Calculated properties

At the HSE06 level, the La_Hf substitutional defect in the TiN(001)/m-HfO$_{2}$(010)/TiN(001) heterostructure with 3.7 O/nm² in excess (z = 2.8 Å from the electrode's outer plane, interface 1, 6 O coordination, 9.4×10¹³ cm⁻²) (remark: one site in one model) shows a number of electrons donated to the metal gate by the defect, Bader partitioning of -0.27 and a Bader charge on La of 2.19 e.